DFT results

PW6B95-D3(BJ)//ωB97X-D3(BJ) run on the reactant complex of the gas-phase protolysis MoCl2F2 + HF → MoClF3 + HCl, triplet (remark: not checked against measurements) finished: enthalpy change from the free reactants at 298 K = -33.6 kJ mol⁻¹
PBE0-D3(BJ)//ωB97X-D3(BJ) run on exit-channel complex of the gas-phase HfCl4 + GeH4 → HfHCl3 + GeH3Cl ligand exchange, singlet (remark: not checked against measurements) finished: enthalpy change from the free reactants at 298 K = 102.4 kJ mol⁻¹
PBE0-D3(BJ)//ωB97X-D3(BJ) run on the reactant complex of the gas-phase reaction Mo(cyclo[CH2CHCHCHCHCHCH])(CO)2 + Si(OH)3(Si(OH)3) → Mo(cyclo[CH2CHCHCHCHCHCH])(Si(OH)3)2(CO)2, singlet; second reactant: a molecular model of an oxygen vacancy, which is an Si-Si bond; surface modeled: silica (remark: not checked against measurements) finished: enthalpy change from the free reactants at 298 K = -110.2 kJ mol⁻¹
ωB97M-V//ωB97X-D3(BJ) run on reactant complex of the gas-phase ligand exchange MoCp(CO)2(NO) + Al(CH3)3 → Mo(CH3)(CO)2(NO) + Al(CH3)2Cp, singlet (remark: not checked against measurements) finished: enthalpy change from the free reactants at 298 K = -57.5 kJ mol⁻¹
PW6B95-D3(BJ)//ωB97X-D3(BJ) run on intermediate in the gas-phase exchange of ligands between TaH2F3 and BH3 to give TaH3F2 and BH2F, singlet, with both the old and the new bonds (remark: not checked against measurements) finished: enthalpy change from the free reactants at 298 K = -90.6 kJ mol⁻¹
PW6B95-D3(BJ)//ωB97X-D3(BJ) (ωB97X-V for some structures) run on exit-channel complex of the gas-phase WOF4 + In(CH3)3 → WO(CH3)F3 + In(CH3)2F ligand exchange, singlet (remark: not checked against measurements) finished: enthalpy change from the free reactants at 298 K = -122.7 kJ mol⁻¹
PW6B95-D3(BJ)//ωB97X-D3(BJ) run on the reactant complex of the gas-phase ligand exchange Sn(CH3)Cl3 + Al(CH3)3 → Sn(CH3)2Cl2 + Al(CH3)2Cl, singlet (remark: not checked against measurements) finished: enthalpy change from the free reactants at 298 K = -36.0 kJ mol⁻¹
r2SCAN-D4//ωB97X-D3(BJ) run on reactant complex of the gas-phase addition W((CH3)3CN)2(N(CH3)2)2 + N2H4 → W((CH3)3CNH)((CH3)3CN)(N(CH3)2)2(NH2NH), singlet (remark: not checked against measurements) finished: enthalpy change from the free reactants at 298 K = -25.3 kJ mol⁻¹